Computed values

r2SCANh gives Ag23Au(PO4)8 [I-4] an energy of formation of -1.23 eV per atom. r2SCAN predicts that rhombohedral ordered Sr0.25Ca0.75O [R-3m] has an energy of formation of -3.14 eV per atom. r2SCAN gives NbFe3Ni12 [P4/mmm] an energy of formation of -0.14 eV per atom. r2SCAN gives orthorhombic La3IrSi2 [Pnma] an energy of formation of -0.86 eV per atom. r2SCAN gives trigonal Mg3HfCu8 [P3m1] an energy of formation of -0.14 eV per atom. r2SCAN gives AlGeO3 [P-31m] an energy of formation of -2.46 eV per atom. r2SCAN predicts that orthorhombic AgMgF3 [Pnma] has an energy of formation of -2.78 eV per atom. r2SCAN predicts that Sr2Pt2Sn [Fdd2] has an energy of formation of -0.94 eV per atom. PBEsol gives SrNi3 [R-3m] an energy of formation of 0.00 eV per atom. r2SCAN+rVV10 gives Sr2CdBi2 [Cmc21] an energy of formation of -0.89 eV per atom. r2SCAN predicts that LaPd2Ge2 [I4/mmm] has an energy of formation of -0.89 eV per atom. r2SCAN gives chalcopyrite AgInSe2 [I-42d] an energy of formation of -0.54 eV per atom. In experiments on it, the formation enthalpy is -241.8 kJ/mol, or -0.6265 eV/atom.